At the r²SCAN+rVV10 level, RhSb₂ (Pnnm) shows a net spin moment of 0.00 μB per atom.
According to r²SCAN, Fe2N (P-1) has a heat of formation of -0.02 eV per atom. In the lab, Fe2N (phase not stated) shows a formation enthalpy of -3.8 kJ/mol (298 K).
At the r²SCAN level, MnTiH (P4/nmm) shows a net spin moment of 0.00 μB per atom.
According to r²SCAN, the (01-15) surface of BeWN2 (R3m) (remark: may be polar) has a surface energy γ of 2.92 J/m^2.
At the OFR2 level, Cu2Sb-type Fe₂As shows a heat of formation of -0.04 eV per atom.
According to r²SCAN+U+rVV10, VSnMnO₆ (P3̄1c) has a heat of formation of -1.86 eV per atom.
According to r²SCAN+rVV10, Y2GaP3 (Pnma) has a V/N of 21.6 A^3/atom.
At the r²SCAN+rVV10 level, Zn₂SiAs₄ (I4₁/amd) shows a theoretical density of 5.00 g/cm³, an E_coh of 3.09 eV per atom and a N(E_F) of 0.149 per eV per atom.